Simulation summary

We ran PBEsol on SrMg3 (space group P6_3/mmc, no. 194) (+2.25% biaxial strain in the (0001) plane, other dimensions held) (remark: doubtful) and found that its energy relative to the unstrained cell is 5.277 meV/atom.
We ran PBE+U on Sr2Co2O5 (space group Cc, no. 9) and found that its formation energy is -2.19 eV/atom.